transition-state theory on optB88-vdW//r2SCAN+rVV10 gives tricarbonyl(2,3-dimethylbutadiene)ruthenium adsorbed on a full inhibitor layer of bis(dimethylamino)dimethylsilane (bound by SiMe2(NMe2)2 + H* → SiC4H12N* + C2H7N; 2.1 per nm²) on a-SiO2 with an OH site density of 4.1 sites/nm² (1.45 nm² cell) (remark: not checked against measurements; one patch of a glass that a learned potential made; the slab has a lower form; with estimated vibrations) an Arrhenius activation energy for molecular desorption (250 °C) of 0.91 eV, a base-10 logarithm of the rate constant for desorption of the intact molecule in s⁻¹ at 150 °C of 7.6, a base-10 logarithm of the rate constant for desorption of the intact molecule in s⁻¹ at 250 °C of 9.7 and a base-10 logarithm of the rate constant for desorption of the intact molecule in s⁻¹ at 350 °C of 11.1.